Computed values

Compound  Space group  Method  Remark  Result
TlSe-type InSe2Tl  -  HSE06 with spin-orbit coupling where it matters, averaged at 300 K, over all directions  -  direction-averaged hole mass from HSE06 0.51 m₀
P-62m Pd2Si(0001) on P-3m1 BaMg2As2(0001)  -  r2SCAN+rVV10  -  shortest distance across the interface 2.48 Å; potential step due to the interface dipole 1.33 eV
LaGaO3(100) covered by LaCrO3(100)  -  r2SCAN+rVV10 with HSE06 band edges  -  E_v(LaCrO3) - E_v(LaGaO3) 0.946 eV; E_c(LaCrO3) - E_c(LaGaO3) -0.152 eV
Ba2MgO3  P-3m1  r2SCAN meta-GGA  -  ρ 5.68 g/cm^3; energy relative to competing phases 311 meV atom⁻¹; E_coh per atom 4.90 eV atom⁻¹
CuAl(10-1) grown on RbLuS2(10-11)  -  r2SCAN+rVV10  -  shortest distance across the interface 2.34 Å; potential step due to the interface dipole 2.41 eV
Si(111) with an IrO2 overlayer  -  r2SCAN meta-GGA  -  interfacial energy -5.72 J/m2
PtCoO2(0001) grown on MgTiO3(0001)  -  r2SCAN+rVV10  -  shortest distance across the interface 2.12 Å; potential step due to the interface dipole 2.77 eV
Pm-3n V3Ge(110) on F-43m ZnSe(110)  -  r2SCAN+rVV10  -  shortest distance across the interface 2.44 Å; potential step due to the interface dipole -0.348 eV
CuTa on an a-ZrO2 substrate  -  r2SCAN meta-GGA  a learned potential made the glass; this method failed a lab check: effective work function on HfO₂  effective workfunction Φ_eff 3.97 eV
P63mc MgTe(10-10) on P-3m1 SrMg2As2(0001)  -  r2SCAN+rVV10  -  ideal work of separation (W_sep) 0.818 J/m2; shortest distance across the interface 2.66 Å; potential step due to the interface dipole 1.16 eV
Im-3m Na(110) on P6422 TaSi2(10-10), fit 3  -  r2SCAN+rVV10  -  ideal work of separation (W_sep) 1.41 J/m2; shortest distance across the interface 2.82 Å; contact potential V_c -1.48 eV
PbS(110) covered by cubic CdS(110), fit 2  -  r2SCAN+rVV10 with HSE06 band edges  -  E_v(CdS) - E_v(PbS) -1.39 eV; E_c(CdS) - E_c(PbS) 0.281 eV
MgI2/CdPSe3 heterobilayer  -  r2SCAN+rVV10 with HSE06 band edges  this method failed a lab check: barrier for holes  E_v(CdPSe3) - E_v(MgI2) 0.534 eV
Fm-3m Au(100) on I41/amd Mg2NF(001)  -  r2SCAN+rVV10  this method failed a lab check: work of separation  ideal work of separation (W_sep) 1.44 J/m2
SnF4(001) grown on LaOF(001)  -  r2SCAN+rVV10  -  ideal work of separation (W_sep) 0.839 J/m2; shortest distance across the interface 2.72 Å; potential step due to the interface dipole 0.184 eV
Cs2PbCl6(111) covered by SrMg2As2(0001)  -  r2SCAN+rVV10 with HSE06 band edges  -  E_v(SrMg2As2) - E_v(Cs2PbCl6) 1.42 eV; E_c(SrMg2As2) - E_c(Cs2PbCl6) 0.850 eV
SiC(100) (F-43m) covered by SrTe(100)  -  r2SCAN+rVV10 with HSE06 band edges  -  E_v(SrTe) - E_v(SiC) -0.294 eV; E_c(SrTe) - E_c(SiC) -0.320 eV
MgPSe3 on GaS  -  r2SCAN+rVV10 with HSE06 band edges  -  E_c(MgPSe3) - E_c(GaS) -0.0399 eV
P21/m ZrTe3(001) on Fd-3m ZnAl2O4(110)  -  r2SCAN+rVV10  -  shortest distance across the interface 3.00 Å; potential step due to the interface dipole -0.711 eV
I-42m Zr3GeO8(001) on P21/c TaON(100)  -  r2SCAN+rVV10 with HSE06 band edges  -  E_v(Zr3GeO8) - E_v(TaON) -1.66 eV; E_c(Zr3GeO8) - E_c(TaON) 0.979 eV
SnO2(110) grown on HfGeO4(112), fit 2  -  r2SCAN+rVV10  -  ideal work of separation (W_sep) 1.97 J/m2; shortest distance across the interface 1.95 Å; potential step due to the interface dipole 0.904 eV
Fe(110) grown on cubic SrZrO3(110)  -  r2SCAN+rVV10  this method failed a lab check: work of separation  ideal work of separation (W_sep) 1.80 J/m2
NdSF(001) covered by BiOBr(001)  -  r2SCAN+rVV10 with HSE06 band edges  4f levels left out  E_v(BiOBr) - E_v(NdSF) -1.44 eV; E_c(BiOBr) - E_c(NdSF) -0.699 eV
P63/mmc Re(10-10) on Pnma GdAlO3(110)  -  r2SCAN+rVV10  -  shortest distance across the interface 1.98 Å; potential step due to the interface dipole 1.28 eV
R-3m RbNdS2(10-11) on I4/m Ga2Te5(101), fit 2  -  r2SCAN+rVV10 with HSE06 band edges  4f levels left out  E_v(RbNdS2) - E_v(Ga2Te5) -1.03 eV; E_c(RbNdS2) - E_c(Ga2Te5) 0.548 eV
AlF3(10-11) covered by MoSe2(0001)  -  r2SCAN+rVV10 with HSE06 band edges  -  E_v(MoSe2) - E_v(AlF3) 8.42 eV; E_c(MoSe2) - E_c(AlF3) -0.922 eV
cubic C(111) covered by Ag3AsS3(11-20)  -  r2SCAN+rVV10 with HSE06 band edges  -  E_v(Ag3AsS3) - E_v(C) 1.34 eV; E_c(Ag3AsS3) - E_c(C) -2.19 eV
CdSe/Cd0.4375Mg0.5625S0.4375Se0.125Te0.4375 heterojunction (substrate: CdSe0.5Te0.5(001))  -  HSE06 with spin–orbit coupling  -  E_c(Cd0.4375Mg0.5625S0.4375Se0.125Te0.4375) - E_c(CdSe) 0.829 eV; E_v(CdSe) - E_v(Cd0.4375Mg0.5625S0.4375Se0.125Te0.4375) -0.0141 eV; theoretical bandgap of CdSe 1.24 eV; theoretical bandgap of Cd0.4375Mg0.5625S0.4375Se0.125Te0.4375 2.05 eV
P42/nmc ZrO2(100) on I41/amd TiO2(112)  -  r2SCAN+rVV10  -  ideal work of separation (W_sep) 1.21 J/m2; shortest distance across the interface 1.72 Å; potential step due to the interface dipole -1.10 eV
Ca4Bi2O(001) covered by BAs(110), fit 2  -  r2SCAN+rVV10 with HSE06 band edges  -  E_v(BAs) - E_v(Ca4Bi2O) -0.807 eV; E_c(BAs) - E_c(Ca4Bi2O) 0.0244 eV
InAs/InGaAs (43.75% In) heterojunction (substrate: In0.8125Ga0.1875As(001))  -  HSE06 with spin–orbit coupling  -  E_c(In0.4375Ga0.5625As) - E_c(InAs) 0.116 eV; E_v(InAs) - E_v(In0.4375Ga0.5625As) -0.0588 eV; theoretical bandgap of InAs 0.313 eV; theoretical bandgap of In0.4375Ga0.5625As 0.370 eV
Ag(110) grown on trigonal SiO2(01-11)  -  r2SCAN+rVV10  -  shortest distance across the interface 2.17 Å; potential step due to the interface dipole -1.08 eV